DFT results

[r2SCAN ΔSCF on r2SCAN+rVV10 geometries] Cu2O(111) (clean surface), surface Cu atom (bonded to O; 1.1 Å below the adsorbate-free surface's top heavy atom; one of 2 alike) beside reacted NF3 (split into NO (with O from the slab, with no bond to the surface) and 3 × F (on Cu)), coverage = 0.81/nm2 (remark: its lab check passed, but had no case like this; another termination may be more stable; the surface is metastable, as it has a lower form; includes a rearrangement of the slab; other products may be lower; less sure, as electrons probably drifted into a level that the hole pulls down; less sure for a transition metal in a compound): core-level Cu 2p3/2 binding-energy shift (relative to the substrate's own line) = -0.17 eV, final-state (screening) part of the Cu 2p3/2 shift (relative to the substrate's own line) = -0.02 eV